With DFT (LDA), we obtain for a cadmium-on-indium substitution (CdIn) (site 4 of 4) in In2BAs3 (space group P3m1, no. 156) (1 of 16 replaced) (remark: doubtful) a net spin moment of the cell of 0.000 μB and a largest spin moment on one atom of 0.000 μB.
With PET-OMAD-S (machine-learned potential), we obtain for Zn2GeTe4 (space group I-42m, no. 121) a volume of 29.7 Å³/atom.